DFT results

| Crystal | Space group | Case | Theory | Remark | Result | experiment |
|---|---|---|---|---|---|---|
| ThGe (thorium germanide) | No. 225 | (100) surface plane | DFT-r2SCAN | - | specific surface energy 0.94 J/m^2 | - |
| wurtzite ZnO | P63mc | - | DFT-r2SCAN | - | heat of formation -1.64 eV per atom | formation enthalpy -350.46 kJ/mol (zincite, 298 K) |
| C11H9O10 | P-3 | - | DD-r²SCANH | - | minimum direct energy gap less the fundamental gap with the dielectric-dependent hybrid DD-r²SCANH 0.00 eV | - |
| La2Zr4C5 | R-3m | - | DFT-r2SCAN | - | V/N 16.5 A^3/atom | - |
| thallium cadmium chloride (TlCdCl3) | No. 62 | - | r²SCAN+rVV10 | - | net magnetic moment μ 0.00 μB per atom | - |
| ZnTe doped to 10^16 cm⁻³ with sodium, grown at 1000 °C in 10^−1 bar of hydrogen with the anion chemical potential a fraction 1 of the way from the anion-poor to the anion-rich limit, and subsequently annealed at 500 °C | - | - | VASP (PBEsol) | in holes, at the solubility limit | log10 of the doping limit per cubic centimeter 19.61 | - |
| BaLaBi intermetallic | No. 139 | - | DFT-PBE | - | volumetric mass density 6.65 g/cc; energy relative to competing phases 18 meV per atom; cohesive energy E_c 3.66 eV per atom; electronic DOS g(E_F) 1.21 per eV per atom | - |
| strontium defect in Ga30In6N36 | - | - | VASP (PBE+U) | - | defect level above the VBM 0.8708 eV; classical barrier for hole capture 0.0852 eV; log10(c_p) -6.70 cm³/s; electron radiative capture coefficient 0.0576 10⁻¹³ cm³/s | - |
| CsGdO2 (cesium gadolinium oxide) | No. 160 | - | DFT-r2SCAN | - | maximum on-site magnetic moment 6.87 μ_B; magnetization 0.00 T; energy advantage of parallel spin alignment over the best alternative arrangement -4 meV per magnetic atom | - |
| antiperovskite Ca3PbO | Pm-3m | - | DFT-PBEsol | - | volumetric mass density 5.16 g/cc; electronic DOS g(E_F) 0.01 per eV per atom | - |
| SmSI | R-3m | - | DFT-HSE06 | 4f levels left out | calculated min. direct gap 3.56 eV | - |
| Cs2Pt3CdTl4 intermetallic | No. 191 | - | DFT-r2SCAN | - | energy relative to competing phases -17 meV per atom | - |
| Σ3(111) grain boundary in iron decorated with hafnium and tungsten | - | - | spin-polarised PBE | - | grain boundary segregation energy -0.959 eV per solute; weakest-bound solute segregation energy -0.745 eV; excess volume per GB area ΔV/A 1.47 Å | - |
| Ag2PtO2 (silver platinum oxide) | No. 164 | - | DFT-r2SCAN | - | volumetric mass density 9.85 g/cc; energy relative to competing phases 160 meV per atom; cohesive energy E_c 3.65 eV per atom; electronic DOS g(E_F) 0.48 per eV per atom | - |
| germanium-doped GaAs (dopant concentration 5×10¹⁶/cm³, strain +0.3%) | - | - | VASP (PBEsol) | - | binding energy 24.5 meV; root mean square (RMS) radius 4.04 nm; T_freeze-out 108 K | - |
| PbCuI3 (lead copper iodide) | No. 160 | - | r²SCAN+rVV10 | - | V/N 35.6 A^3/atom | - |
| Sb in a dilute Ag–Sb alloy at 265 °C | - | - | Our DFT code (LDA) | - | solute relaxation volume (ΔV_rel) 7.70 Å³; attempt frequency ν_0 2.33 THz; activation energy Q for solute diffusion 1.60 eV; log10 impurity diffusivity [cm^2/s] -16.92 | - |
| (100)-oriented B2 OsTi surface | - | - | DFT-PBE | - | work function 3.43 eV | - |
| Mg2HfNb6O11 | P-3m1 | (0001) surface | DFT-r2SCAN | - | specific surface energy 1.93 J/m^2 | - |
| CuIO2Sr2 | No. 59 | - | r²SCAN+rVV10 | - | volumetric mass density 4.41 g/cc; energy relative to competing phases 79 meV per atom; cohesive energy E_c 4.65 eV per atom | - |
| −1%-strained surface with F-Si-O-Si(O)-H dimer units | - | - | DFT-PBE | - | ΔE(strain + steric) 0.79 eV per dimer; E_ion 5.53 eV | - |
| Cl2S2Zn3 | No. 8 | - | DFT-r2SCAN | - | net magnetic moment μ 0.00 μB per atom | - |
| KNaO | Pnma | - | DFT-r2SCAN | - | net magnetic moment μ 0.00 μB per atom | - |
| MgAu8 intermetallic | No. 189 | (11-21) surface plane | DFT-r2SCAN | - | specific surface energy 0.87 J/m^2 | - |